Computed values

compound	space group	method	remark	bulk modulus B [GPa]
BaCdOS	P63mc	SevenNet-l3i5 (machine-learned potential)	-	50
hexagonal yttrium zinc phosphide YZnP	P-6m2, No. 187	SevenNet-0 (machine-learned potential)	-	74
MgY2ScAs	P4/mmm	HISS	-	59
monoclinic Fr2Ga2As2O	C2/m, No. 12	DFT (PBEsol)	-	30
ScNb2Pt6Ni3	C2/m	SevenNet-l3i5 (machine-learned potential)	-	207
tetragonal barium iridium hydride Ba2IrH5	I4mm, No. 107	SOGGA	-	39
triclinic ordered BaSi0.25Ge0.75O3	P1, No. 1	MACE-MPA-0 (machine-learned potential)	-	49
RbClF	I4/mmm	DFT (PBEsol)	-	22
trigonal InAl2As2Sb	P3m1, No. 156	DFT (PBEsol)	-	59
ScPtZn	P-62m	PET-MAD-S 1.6 (machine-learned potential)	-	119
orthorhombic Au3In4 intermetallic	Cmmm, No. 65	PET-OMAD-S (machine-learned potential)	doubtful: it relaxed to a cell whose proportions differ from the given one's by over 8%	61
monoclinic ordered Hf0.5Zr0.5SnSe2Te2	C2/m, No. 12	rVV10	-	32
tetragonal Ta2NbNi intermetallic	P4/mmm, No. 123	DFT (PBEsol)	-	206
tetragonal Pt4Ag3 intermetallic	I4/mmm, No. 139	PET-OMat-S (machine-learned potential)	-	158
orthorhombic ordered Ba0.5Ca0.5Cu2Si2	Cmmm, No. 65	DFT (PBEsol)	-	93
Sc2GaN3	Immm	PET-OMAD-S (machine-learned potential)	-	208
Ti4P5	I4/m	PET-OMat-S (machine-learned potential)	-	101
La4Ni3PtSi4	C2	MACE-MPA-0 (machine-learned potential)	-	81
monoclinic ordered RbNa0.5Li0.5ZnO2	Cm, No. 8	MACE-MPA-0 (machine-learned potential)	-	39
orthorhombic ordered Cd0.25Zn0.75Te0.75Se0.25	Pmm2, No. 25	Stillinger-Weber (force field)	-	59
tetragonal Pt2CuAl intermetallic	I4/mmm, No. 139	PET-OMat-S (machine-learned potential)	-	193
hexagonal titanium niobium gallium carbide TiNbGaC	P6_3mc, No. 186	DFT (PBEsol)	-	174
rhombohedral ordered Ba0.5Sr0.5Se0.5Te0.5	R3m, No. 160	PET-MAD-S 1.6 (machine-learned potential)	-	37
hexagonal BaGe2Sn3	P6/mmm, No. 191	DFT (PBEsol)	-	47
cubic HfZr3CN3	Pm-3m, No. 221	hybrid DFT (HSE06)	-	270
Cs4TlCl5	I4	DFT-LDA	-	20
triclinic ZnScGaSeS2Te	P1, No. 1	DFT (PBEsol)	-	29
orthorhombic Cd3BeSeTe3	Pmm2, No. 25	PET-OMAD-S (machine-learned potential)	-	46
tetragonal Ta2V intermetallic	I4/mmm, No. 139	DFT (r2SCAN)	-	198
monoclinic MgZn4HgSe4Te2	Cm, No. 8	SevenNet-l3i5 (machine-learned potential)	-	47
cubic HfTi3CN3	Pm-3m, No. 221	PET-OMAD-S (machine-learned potential)	-	251
Ti6Ga2P	P-62m	DFT (PBEsol)	-	141